[Boltzmann equation in r2SCAN] BaAgScTe3 (Pnma), temperature: 300: κl,avg (300 K, phonon BTE, r2SCAN) = 1.02 W m⁻¹ K⁻¹, smallest eigenvalue of the κL tensor at room temperature (r2SCAN-BTE) = 0.67 W m⁻¹ K⁻¹, κph anisotropy ratio (max/min, 300 K, r2SCAN-BTE) = 2.41, ⟨Γ/ω⟩ (phonon BTE, r2SCAN, 300 K) = 4.30 %, wave-like tunneling fraction of the lattice thermal conductivity at room temperature from the Boltzmann transport equation with r2SCAN = 13.87 %
[Boltzmann equation in r2SCAN] HfGeO₄ (I4₁/a), temperature: 300: κl,avg (300 K, phonon BTE, r2SCAN) = 12.39 W m⁻¹ K⁻¹, smallest eigenvalue of the κL tensor at room temperature (r2SCAN-BTE) = 9.65 W m⁻¹ K⁻¹, κph anisotropy ratio (max/min, 300 K, r2SCAN-BTE) = 1.43, ⟨Γ/ω⟩ (phonon BTE, r2SCAN, 300 K) = 1.08 %, wave-like tunneling fraction of the lattice thermal conductivity at room temperature from the Boltzmann transport equation with r2SCAN = 3.01 %
[Boltzmann equation in r2SCAN+rVV10] CsHgGaS3 (C2/c), temperature: 300: κl,avg (300 K, phonon BTE, r2SCAN) = 0.83 W m⁻¹ K⁻¹, smallest eigenvalue of the κL tensor at room temperature (r2SCAN-BTE) = 0.38 W m⁻¹ K⁻¹, κph anisotropy ratio (max/min, 300 K, r2SCAN-BTE) = 2.79, average frequency-normalised phonon broadening at room temperature from r2SCAN including dispersion interactions = 4.4 %, relative coherence contribution to the lattice thermal conductivity at room temperature (dispersion-corrected r2SCAN) = 30 %
[Boltzmann equation in r2SCAN] K₃Na₂LiAsP₁₇ (P1), temperature: 300: κl,avg (300 K, phonon BTE, r2SCAN) = 0.32 W m⁻¹ K⁻¹, smallest eigenvalue of the κL tensor at room temperature (r2SCAN-BTE) = 0.30 W m⁻¹ K⁻¹, κph anisotropy ratio (max/min, 300 K, r2SCAN-BTE) = 1.13, ⟨Γ/ω⟩ (phonon BTE, r2SCAN, 300 K) = 6.65 %, wave-like tunneling fraction of the lattice thermal conductivity at room temperature from the Boltzmann transport equation with r2SCAN = 48.12 %
[Boltzmann equation in r2SCAN+rVV10] Rb₃TlRe₄Te₁₀ (R3), temperature: 300: κl,avg (300 K, phonon BTE, r2SCAN) = 0.19 W m⁻¹ K⁻¹, smallest eigenvalue of the κL tensor at room temperature (r2SCAN-BTE) = 0.19 W m⁻¹ K⁻¹, κph anisotropy ratio (max/min, 300 K, r2SCAN-BTE) = 1.01, average frequency-normalised phonon broadening at room temperature from r2SCAN including dispersion interactions = 5.5 %, relative coherence contribution to the lattice thermal conductivity at room temperature (dispersion-corrected r2SCAN) = 63 %
[Boltzmann equation in r2SCAN] SnGeO₄ (Cmmm), temperature: 300: κl,avg (300 K, phonon BTE, r2SCAN) = 32.98 W m⁻¹ K⁻¹, lattice thermal conductivity along the least conductive direction at room temperature (r2SCAN) = 26.3 W m⁻¹ K⁻¹, κph anisotropy ratio (max/min, 300 K, r2SCAN-BTE) = 1.45, ⟨Γ/ω⟩ (phonon BTE, r2SCAN, 300 K) = 1.05 %, wave-like tunneling fraction of the lattice thermal conductivity at room temperature from the Boltzmann transport equation with r2SCAN = 0.82 %
[Boltzmann equation in r2SCAN] ZnPbP₈ (P4/nmm), temperature: 300: κl,avg (300 K, phonon BTE, r2SCAN) = 3.92 W m⁻¹ K⁻¹, smallest eigenvalue of the κL tensor at room temperature (r2SCAN-BTE) = 2.23 W m⁻¹ K⁻¹, κph anisotropy ratio (max/min, 300 K, r2SCAN-BTE) = 2.14, ⟨Γ/ω⟩ (phonon BTE, r2SCAN, 300 K) = 1.15 %, wave-like tunneling fraction of the lattice thermal conductivity at room temperature from the Boltzmann transport equation with r2SCAN = 3.51 %
[Boltzmann equation in r2SCAN] Ga₄Zr₃O₁₂ (C2/m), temperature: 300: κl,avg (300 K, phonon BTE, r2SCAN) = 6.73 W m⁻¹ K⁻¹, lattice thermal conductivity along the least conductive direction at room temperature (r2SCAN) = 4.30 W m⁻¹ K⁻¹, κph anisotropy ratio (max/min, 300 K, r2SCAN-BTE) = 2.26, ⟨Γ/ω⟩ (phonon BTE, r2SCAN, 300 K) = 2.18 %, wave-like tunneling fraction of the lattice thermal conductivity at room temperature from the Boltzmann transport equation with r2SCAN = 7.44 %
[Boltzmann equation in r2SCAN] MgGa2N2 (R-3m), temperature: 300: κl,avg (300 K, phonon BTE, r2SCAN) = 23.02 W m⁻¹ K⁻¹, lattice thermal conductivity along the least conductive direction at room temperature (r2SCAN) = 23.0 W m⁻¹ K⁻¹, lattice thermal conductivity anisotropy κ_max/κ_min at room temperature (r2SCAN) = 1, mean phonon Γ/ω (r2SCAN, 300 K) = 1.4 %, wave-like tunneling fraction of the lattice thermal conductivity at room temperature from the Boltzmann transport equation with r2SCAN = 0.72 %
[Boltzmann equation in r2SCAN+rVV10] NaNbTe2 (P63/mmc), temperature: 300: κl,avg (300 K, phonon BTE, r2SCAN) = 4.34 W m⁻¹ K⁻¹, smallest principal value of the lattice thermal conductivity tensor at room temperature from r²SCAN with van der Waals interactions = 2.25 W m⁻¹ K⁻¹, r2SCAN+rVV10 anisotropy ratio (max/min) of the lattice thermal conductivity at room temperature = 2.4, average frequency-normalised phonon broadening at room temperature from r2SCAN including dispersion interactions = 1.5 %, wave-like tunneling fraction of the lattice thermal conductivity at room temperature from the Boltzmann transport equation with r2SCAN = 2.65 %
[Boltzmann equation in r2SCAN+rVV10] Cu₆V₂SeS₇ (R3m), temperature: 300, grain: 50: κl,avg (300 K, phonon BTE, r2SCAN) = 9.07 W m⁻¹ K⁻¹, smallest eigenvalue of the κL tensor at room temperature (r2SCAN-BTE) = 8.79 W m⁻¹ K⁻¹, κph anisotropy ratio (max/min, 300 K, r2SCAN-BTE) = 1.10, ⟨Γ/ω⟩ (phonon BTE, r2SCAN, 300 K) = 1.37 %, wave-like tunneling fraction of the lattice thermal conductivity at room temperature from the Boltzmann transport equation with r2SCAN = 1.35 %, direction-averaged lattice thermal conductivity κL for 50 nm grains at room temperature from dispersion-corrected r2SCAN = 2.7 W m⁻¹ K⁻¹
[Boltzmann equation in r2SCAN] ZnGaPS (P3m1), temperature: 300, grain: 20: κl,avg (300 K, phonon BTE, r2SCAN) = 29.32 W m⁻¹ K⁻¹, smallest eigenvalue of the κL tensor at room temperature (r2SCAN-BTE) = 25.37 W m⁻¹ K⁻¹, κph anisotropy ratio (max/min, 300 K, r2SCAN-BTE) = 1.23, ⟨Γ/ω⟩ (phonon BTE, r2SCAN, 300 K) = 1.29 %, wave-like tunneling fraction of the lattice thermal conductivity at room temperature from the Boltzmann transport equation with r2SCAN = 0.94 %, average lattice thermal conductivity at room temperature for a grain size of 20 nm (r2SCAN) = 4.03 W m⁻¹ K⁻¹
[Boltzmann equation in r2SCAN] AlN (F4̄3m), temperature: 300, grain: 20: κl,avg (300 K, phonon BTE, r2SCAN) = 312.83 W m⁻¹ K⁻¹, smallest eigenvalue of the κL tensor at room temperature (r2SCAN-BTE) = 312.83 W m⁻¹ K⁻¹, κph anisotropy ratio (max/min, 300 K, r2SCAN-BTE) = 1.00, ⟨Γ/ω⟩ (phonon BTE, r2SCAN, 300 K) = 0.17 %, wave-like tunneling fraction of the lattice thermal conductivity at room temperature from the Boltzmann transport equation with r2SCAN = 0.56 %, average lattice thermal conductivity at room temperature for a grain size of 20 nm (r2SCAN) = 39.7 W m⁻¹ K⁻¹; vs expt.: AlN (P63mc): thermal conductivity 2.5 W/(cm K) (single crystal, 300 K, grown by sublimation)
[Boltzmann equation in r2SCAN] Ag2ZnSiTe4 (I-4), temperature: 300: κl,avg (300 K, phonon BTE, r2SCAN) = 1.24 W m⁻¹ K⁻¹, smallest eigenvalue of the κL tensor at room temperature (r2SCAN-BTE) = 1.22 W m⁻¹ K⁻¹, κph anisotropy ratio (max/min, 300 K, r2SCAN-BTE) = 1.02, ⟨Γ/ω⟩ (phonon BTE, r2SCAN, 300 K) = 3.82 %, wave-like tunneling fraction of the lattice thermal conductivity at room temperature from the Boltzmann transport equation with r2SCAN = 7.02 %
[Boltzmann equation in r2SCAN] NaNbO₂ (P6₃/mmc), temperature: 300: κl,avg (300 K, phonon BTE, r2SCAN) = 30.85 W m⁻¹ K⁻¹, lattice thermal conductivity along the least conductive direction at room temperature (r2SCAN) = 8.80 W m⁻¹ K⁻¹, lattice thermal conductivity anisotropy κ_max/κ_min at room temperature (r2SCAN) = 4.8, mean phonon Γ/ω (r2SCAN, 300 K) = 0.9 %, wave-like tunneling fraction of the lattice thermal conductivity at room temperature from the Boltzmann transport equation with r2SCAN = 0.38 %
[Boltzmann equation in r2SCAN+rVV10] Mg₄CdSb₁₀ (I4₁), temperature: 300: κl,avg (300 K, phonon BTE, r2SCAN) = 2.12 W m⁻¹ K⁻¹, smallest eigenvalue of the κL tensor at room temperature (r2SCAN-BTE) = 1.89 W m⁻¹ K⁻¹, κph anisotropy ratio (max/min, 300 K, r2SCAN-BTE) = 1.36, ⟨Γ/ω⟩ (phonon BTE, r2SCAN, 300 K) = 1.35 %, wave-like tunneling fraction of the lattice thermal conductivity at room temperature from the Boltzmann transport equation with r2SCAN = 6.62 %
[Boltzmann equation in r2SCAN] Bi2ZnO6 (P42/mnm), temperature: 300, grain: 50 (remark: without scattering by electrons): κl,avg (300 K, phonon BTE, r2SCAN) = 7.85 W m⁻¹ K⁻¹, smallest eigenvalue of the κL tensor at room temperature (r2SCAN-BTE) = 7.67 W m⁻¹ K⁻¹, κph anisotropy ratio (max/min, 300 K, r2SCAN-BTE) = 1.04, average lattice thermal conductivity at room temperature for a grain size of 50 nm (r2SCAN) = 4.5 W m⁻¹ K⁻¹
[Boltzmann equation in r2SCAN] Ca₂TaNbO₄F₂ (Pm), temperature: 300: κl,avg (300 K, phonon BTE, r2SCAN) = 7.73 W m⁻¹ K⁻¹, lattice thermal conductivity along the least conductive direction at room temperature (r2SCAN) = 2.38 W m⁻¹ K⁻¹, lattice thermal conductivity anisotropy κ_max/κ_min at room temperature (r2SCAN) = 4.4, mean phonon Γ/ω (r2SCAN, 300 K) = 1.5 %, wave-like tunneling fraction of the lattice thermal conductivity at room temperature from the Boltzmann transport equation with r2SCAN = 10.49 %
[Boltzmann equation in r2SCAN] AgCuZn₂Au₂Si₂Te₈ (P2): κl,avg (300 K, phonon BTE, r2SCAN) = 0.36 W m⁻¹ K⁻¹, smallest eigenvalue of the κL tensor at room temperature (r2SCAN-BTE) = 0.31 W m⁻¹ K⁻¹, κph anisotropy ratio (max/min, 300 K, r2SCAN-BTE) = 1.34, ⟨Γ/ω⟩ (phonon BTE, r2SCAN, 300 K) = 6.62 %, wave-like tunneling fraction of the lattice thermal conductivity at room temperature from the Boltzmann transport equation with r2SCAN = 36.98 %
[Boltzmann equation in r2SCAN+rVV10] CdTe₂ (Pa3̄), temperature: 300: κl,avg (300 K, phonon BTE, r2SCAN) = 0.78 W m⁻¹ K⁻¹, smallest eigenvalue of the κL tensor at room temperature (r2SCAN-BTE) = 0.78 W m⁻¹ K⁻¹, κph anisotropy ratio (max/min, 300 K, r2SCAN-BTE) = 1.00, ⟨Γ/ω⟩ (phonon BTE, r2SCAN, 300 K) = 6.86 %, wave-like tunneling fraction of the lattice thermal conductivity at room temperature from the Boltzmann transport equation with r2SCAN = 22.66 %
[Boltzmann equation in r2SCAN+rVV10] MgSi₂As₂Br₂ (R3̄m), temperature: 300: κl,avg (300 K, phonon BTE, r2SCAN) = 19.66 W m⁻¹ K⁻¹, smallest eigenvalue of the κL tensor at room temperature (r2SCAN-BTE) = 0.91 W m⁻¹ K⁻¹, r2SCAN+rVV10 anisotropy ratio (max/min) of the lattice thermal conductivity at room temperature = 32.0, average frequency-normalised phonon broadening at room temperature from r2SCAN including dispersion interactions = 1.0 %, wave-like tunneling fraction of the lattice thermal conductivity at room temperature from the Boltzmann transport equation with r2SCAN = 0.00 %
[Boltzmann equation in r2SCAN+rVV10] CuTeSeI (P2₁/c), temperature: 300: κl,avg (300 K, phonon BTE, r2SCAN) = 1.13 W m⁻¹ K⁻¹, smallest eigenvalue of the κL tensor at room temperature (r2SCAN-BTE) = 0.55 W m⁻¹ K⁻¹, κph anisotropy ratio (max/min, 300 K, r2SCAN-BTE) = 3.22, ⟨Γ/ω⟩ (phonon BTE, r2SCAN, 300 K) = 2.86 %, wave-like tunneling fraction of the lattice thermal conductivity at room temperature from the Boltzmann transport equation with r2SCAN = 6.39 %
[Boltzmann equation in r2SCAN] LaAsO₄ (I4₁/amd), temperature: 300: κl,avg (300 K, phonon BTE, r2SCAN) = 9.21 W m⁻¹ K⁻¹, smallest eigenvalue of the κL tensor at room temperature (r2SCAN-BTE) = 7.95 W m⁻¹ K⁻¹, κph anisotropy ratio (max/min, 300 K, r2SCAN-BTE) = 1.47, ⟨Γ/ω⟩ (phonon BTE, r2SCAN, 300 K) = 1.34 %, wave-like tunneling fraction of the lattice thermal conductivity at room temperature from the Boltzmann transport equation with r2SCAN = 3.33 %
[Boltzmann equation in r2SCAN+rVV10] AuS (P2₁/c), temperature: 300: κl,avg (300 K, phonon BTE, r2SCAN) = 11.01 W m⁻¹ K⁻¹, smallest eigenvalue of the κL tensor at room temperature (r2SCAN-BTE) = 8.83 W m⁻¹ K⁻¹, κph anisotropy ratio (max/min, 300 K, r2SCAN-BTE) = 1.43, ⟨Γ/ω⟩ (phonon BTE, r2SCAN, 300 K) = 0.57 %, wave-like tunneling fraction of the lattice thermal conductivity at room temperature from the Boltzmann transport equation with r2SCAN = 0.46 %
[Boltzmann equation in r2SCAN] Al₂WO₆ (P4₂/mnm), temperature: 300, grain: 20: κl,avg (300 K, phonon BTE, r2SCAN) = 14.08 W m⁻¹ K⁻¹, smallest eigenvalue of the κL tensor at room temperature (r2SCAN-BTE) = 12.93 W m⁻¹ K⁻¹, κph anisotropy ratio (max/min, 300 K, r2SCAN-BTE) = 1.13, ⟨Γ/ω⟩ (phonon BTE, r2SCAN, 300 K) = 1.43 %, wave-like tunneling fraction of the lattice thermal conductivity at room temperature from the Boltzmann transport equation with r2SCAN = 4.18 %, average lattice thermal conductivity at room temperature for a grain size of 20 nm (r2SCAN) = 5.2 W m⁻¹ K⁻¹
[Boltzmann equation in r2SCAN] Rb₂ZnAlAs₂I (I4̄m2), temperature: 300: κl,avg (300 K, phonon BTE, r2SCAN) = 1.51 W m⁻¹ K⁻¹, smallest eigenvalue of the κL tensor at room temperature (r2SCAN-BTE) = 0.61 W m⁻¹ K⁻¹, κph anisotropy ratio (max/min, 300 K, r2SCAN-BTE) = 3.23, ⟨Γ/ω⟩ (phonon BTE, r2SCAN, 300 K) = 2.32 %, wave-like tunneling fraction of the lattice thermal conductivity at room temperature from the Boltzmann transport equation with r2SCAN = 7.09 %
[Boltzmann equation in r2SCAN] HgCdTe₂ (P3m1): κl,avg (300 K, phonon BTE, r2SCAN) = 1.15 W m⁻¹ K⁻¹, smallest eigenvalue of the κL tensor at room temperature (r2SCAN-BTE) = 1.09 W m⁻¹ K⁻¹, κph anisotropy ratio (max/min, 300 K, r2SCAN-BTE) = 1.10, ⟨Γ/ω⟩ (phonon BTE, r2SCAN, 300 K) = 5.70 %, wave-like tunneling fraction of the lattice thermal conductivity at room temperature from the Boltzmann transport equation with r2SCAN = 6.00 %
[Boltzmann equation in r2SCAN] cubic Ca₂Si, temperature: 300: κl,avg (300 K, phonon BTE, r2SCAN) = 9.00 W m⁻¹ K⁻¹, smallest eigenvalue of the κL tensor at room temperature (r2SCAN-BTE) = 9.00 W m⁻¹ K⁻¹, κph anisotropy ratio (max/min, 300 K, r2SCAN-BTE) = 1.00, mean phonon Γ/ω (r2SCAN, 300 K) = 2.1 %, wave-like tunneling fraction of the lattice thermal conductivity at room temperature from the Boltzmann transport equation with r2SCAN = 2.16 %
[Boltzmann equation in r2SCAN+rVV10] SrCaSe₂ (R3̄m), temperature: 300, grain: 20: κl,avg (300 K, phonon BTE, r2SCAN) = 9.72 W m⁻¹ K⁻¹, smallest eigenvalue of the κL tensor at room temperature (r2SCAN-BTE) = 9.59 W m⁻¹ K⁻¹, κph anisotropy ratio (max/min, 300 K, r2SCAN-BTE) = 1.04, ⟨Γ/ω⟩ (phonon BTE, r2SCAN, 300 K) = 0.80 %, wave-like tunneling fraction of the lattice thermal conductivity at room temperature from the Boltzmann transport equation with r2SCAN = 1.00 %, direction-averaged lattice thermal conductivity κL for 20 nm grains at room temperature from dispersion-corrected r2SCAN = 3.9 W m⁻¹ K⁻¹
[Boltzmann equation in r2SCAN] InSiAsO₆ (P312), temperature: 300: κl,avg (300 K, phonon BTE, r2SCAN) = 21.12 W m⁻¹ K⁻¹, lattice thermal conductivity along the least conductive direction at room temperature (r2SCAN) = 17.7 W m⁻¹ K⁻¹, κph anisotropy ratio (max/min, 300 K, r2SCAN-BTE) = 1.29, ⟨Γ/ω⟩ (phonon BTE, r2SCAN, 300 K) = 0.74 %, wave-like tunneling fraction of the lattice thermal conductivity at room temperature from the Boltzmann transport equation with r2SCAN = 0.92 %
[Boltzmann equation in r2SCAN] calcite-type GaBO3 (R-3c), temperature: 300: κl,avg (300 K, phonon BTE, r2SCAN) = 17.11 W m⁻¹ K⁻¹, lattice thermal conductivity along the least conductive direction at room temperature (r2SCAN) = 16.9 W m⁻¹ K⁻¹, κph anisotropy ratio (max/min, 300 K, r2SCAN-BTE) = 1.03, ⟨Γ/ω⟩ (phonon BTE, r2SCAN, 300 K) = 1.09 %, wave-like tunneling fraction of the lattice thermal conductivity at room temperature from the Boltzmann transport equation with r2SCAN = 2.10 %
[Boltzmann equation in r2SCAN+rVV10] Ag₂ZnGeTe₄ (I4̄), temperature: 300: κl,avg (300 K, phonon BTE, r2SCAN) = 1.24 W m⁻¹ K⁻¹, smallest eigenvalue of the κL tensor at room temperature (r2SCAN-BTE) = 1.19 W m⁻¹ K⁻¹, κph anisotropy ratio (max/min, 300 K, r2SCAN-BTE) = 1.06, ⟨Γ/ω⟩ (phonon BTE, r2SCAN, 300 K) = 4.02 %, wave-like tunneling fraction of the lattice thermal conductivity at room temperature from the Boltzmann transport equation with r2SCAN = 7.28 %